Task: estimate the DFT-r2SCAN result for a Ga atom (neighbours O at 1.86, 1.90 and 1.99 Å; H at 1.57 Å; nearest metal Ga at 3.06 Å; 1.57 Å from the defect) at an O vacancy holding two H (charge 0; as two H on metals; the missing O was bonded to 3 Ga; nearest metals Ga at 1.6 Å, Ga at 2.2 Å, Ga at 3.1 Å, Zn at 3.2 Å and Ga at 3.3 Å) in Ga-Zn-O in the amorphous phase (Ga:Zn at. ratio 2:1) (remark: not checked against measurements; a learned potential made the glass; with the core hole its sign may differ).
Answer: Ga 1s binding energy shift without final-state effects, relative to the Ga average in the defect-free film 0.23 eV and defect-induced initial-state shift in the Ga 1s binding energy of the same atom -0.07 eV